Calculations on Nb substituted at the Ir position in non-crystalline Ir₄₅Ta₅₅ (mean over sites) with RPBE on r2SCAN geometries (remark: not checked against measurements; a learned potential made the glass; only 2 sites gave a value) yield a formation energy of the substitutional atom, bulk Nb and Ir references of 0.97 eV.
With HSE06 ΔSCF on r2SCAN+rVV10 geometries, we obtain for a B atom (in BCl2; bonded to 2 Cl, and to Si of the surface) of reacted BCl3 (split into BCl2 (on Si) and Cl (on Si)) on bare Si(111), with adatoms and rest atoms (2×2) (coverage 0.65 per nm²) (remark: its lab check passed, but had no case like this; the real surface's full reconstruction is left out; other products may be lower; less sure, as electrons probably drifted into a level that the hole pulls down) a B 1s binding energy (referenced to the vacuum level of the adsorbate-free surface, calibrated to one measured line) of 195.82 eV.
With r2SCAN ΔSCF, we obtain for an added F atom (bonded to 6 Ti at 2.19 to 2.45 Å; 1.0 Å into the electrode from the electrode's outer plane that the polarization points towards) at F on N's site (1.0 Å into the electrode from the electrode's outer plane that the polarization points towards) in a stack of TiN(111)/o-Hf₀.₅Zr₀.₅O₂/TiN(111) heterostructure with extra O at an areal density of 5.6 nm⁻² (remark: atoms' shifts narrowly missed their lab check; one small model of the interface; the oxide has a head-to-head domain wall) a F 1s CEBE (zero at E_F, scale calibrated to one measured line) of 687.20 eV.
With r²SCAN, we obtain for RuO₂ (ruthenium dioxide) (P4₂/mnm) (rutile-type structure, in tension along [100], other stresses relaxed) (remark: run without spin, though a magnetic state lies lower at the highest stress; past the first instability in r2SCAN) a Cauchy stress at 32.5% tensile strain of 44.7 GPa.
With rev-vdW-DF2//r2SCAN+rVV10, we obtain for atomic N adsorbed on fluorinated anatase TiO2(001), with 4.7 terminal F per nm² (coverage 0.78 per nm²) (remark: not checked against measurements; the real surface's reconstruction is left out; a bond of the surface opens) a binding energy to the surface (negative if bound) of -2.16 eV and an E_ad referenced to 0.5 N₂ of 3.00 eV.
With HSE, we obtain for an interstitial H atom near the interface of a HfO₂ layer on Ge(001) (1.4 Å into the amorphous HfO2 from interface 2, the lower (001) face of Ge against HfO2, bonded to 1 O at charge +1, bonded to 2 Hf at charge -1) (remark: one site in one model) a net magnetic moment (spin only) in charge state +1 of 0.00 μ_B, a shortest interatomic distance from the H atom to a bonded neighbour, O, charge state +1 of 0.964 Å and an intrinsic atomic orbital charge, H atom, q = +1 of 0.37 e.
Calculations on the P–Mg complex (PC–MgSi) in 4H-silicon carbide (4H polytype, charge -1, C3v symmetry, local vibrational mode: the 2nd highest of 5, mostly of atoms other than the defect's Mg) with r²SCAN (remark: may lie within the host's longitudinal optical band) yield a fraction of the mode's kinetic energy on a C atom 2.04 Å from the defect's Mg atom (largest fraction among 3 such atoms) of 0.21, a kinetic energy fraction of the mode localized on the 2nd largest contributor of the 3 C neighbors at 2.04 Å from the defect Mg of 0.19 and a fraction of the mode's kinetic energy on a C atom 2.04 Å from the defect's Mg atom (3rd largest fraction among 3 such atoms) of 0.18.
Calculations on the Mg–Ge complex (MgAl–GeAl) in AlN (aluminum nitride) (charge -1, spin 1/2, about C1 symmetry, nucleus: Al with 4 N at 1.84 to 1.90 Å, 3.22 Å from the atom with the most spin) with HSE (remark: this charge is never the stable one; the isotropic part lacks core polarization) yield a smallest-magnitude principal component of A(²⁷Al) of 20.0 MHz, a ²⁷Al principal hyperfine constant A_ii (middle in magnitude) of 20.1 MHz and a largest-magnitude principal value of the ²⁷Al hyperfine tensor of 26.4 MHz.
Calculations on the gas-phase dissociative ionization e⁻ + Y(NH2)(OiPr)2 → Y(NH2)(OiPr) + OiPr⁺ (rearranged) + 2 e⁻ with B2GP-PLYP-D3(BJ)//ωB97X-D3(BJ) (remark: not checked against measurements) yield a reaction threshold energy from thermochemistry at 0 K of 10.52 eV.
Calculations on a Fe interstitial (Feᵢ) in AlInP₂ (P4̄m2) with HSE (remark: a lower state may be missing; less sure for a partly filled d or f shell; this method missed its lab check) yield an ε(+2/+1) − E_v of 0.76 eV, an E_c − ε(+2/+1) of 1.50 eV, an ε(+1/0) − E_v of 1.95 eV and an E_c − ε(+1/0) of 0.32 eV.
With r²SCAN, we obtain for an In atom (bonded to 5 O; 3.90 Å from the defect) at interstitial H (charge -1; as H on metal; nearest metals In at 1.9 Å, In at 2.0 Å, In at 2.9 Å, In at 3.3 Å and In at 3.4 Å) in In₂O₃ in the amorphous state (remark: such values missed their lab check, which had only other elements; a learned potential made the glass; the structure isn't a minimum in HSE06; usually not the lowest form at this charge; the sign means little, as η is near 1) a QCC C_Q for In-115 of -170 MHz and a η (EFG) of 0.90.
With r2SCAN+rVV10//rev-vdW-DF2, we obtain for Al(acac)I adsorbed on Al/Cu-terminated η2-CuAl(001) (axes b < c < a) (acac: acetylacetonate) (remark: the same calculation in rev-vdW-DF2 missed its lab check) an E_f [Al(s)/CH₄(g)/H₂O(g)/HI(g)/H₂(g) references] of 0.73 eV.
With HISS, we obtain for Sr incorporated on the La sublattice (SrLa) in rhombohedral lanthanum aluminate (net spin 1 μB at charge 0 and 0 μB at charge -1) (remark: this method missed its lab check) an ε(0/−1) − E_v of 0.59 eV and an E_c − ε(0/−1) of 5.57 eV.
With r2SCAN+rVV10, we obtain for an As interstitial (Asᵢ) in Bi₃SbTe₆ (R3̄m) (an ordered alloy) a minimum As–Te interatomic distance in charge state +3 of 2.87 Å, a minimum As–Te interatomic distance in charge state +1 of 2.62 Å and a minimum As–Te interatomic distance in charge state -1 of 2.54 Å.
Calculations on an O atom (bonded to 2 In and 1 Ga; 2.66 Å from the defect) at interstitial H (charge +1; as a hydroxyl; nearest metals Ga at 2.2 Å, In at 2.6 Å, In at 2.6 Å, In at 2.7 Å and In at 2.7 Å) in amorphous ternary oxide containing indium and gallium in a mole ratio of 3 to 1 with HSE06 on r2SCAN geometries (remark: such values missed their lab check; a learned potential made the glass) yield a ¹⁷O quadrupole coupling C_Q (eQV_zz/h) of 4.69 MHz.
With r2SCAN-D4//ωB97X-D3(BJ), we obtain for the entrance-channel complex of the gas-phase RhCl₃ + HBr → RhHBrCl₃ oxidative addition (singlet) (remark: not checked against measurements; a ground state's spin is unsure) a 298 K enthalpy referenced to the isolated reactants of -49.8 kJ mol⁻¹.